Simulation summary

compound; space group; theory; result
intermetallic Ba2RhGa3; P6_3/mmc, No. 194; DFT (r2SCAN); "interband ε2 (0.5 eV) 46; interband ε2 (0.75 eV) 32; interband ε2 (1 eV) 32; interband ε2 (1.25 eV) 24; interband ε2 (1.5 eV) 14; interband ε2 (2 eV) 12"
Mg2Pt3O8 (magnesium platinum oxide); R-3m, No. 166; DFT (r2SCAN); "mean Bader basin volume (Mg) 5.4 Å³; mean Bader basin volume (Pt) 12.6 Å³; mean Bader basin volume (O) 13.0 Å³"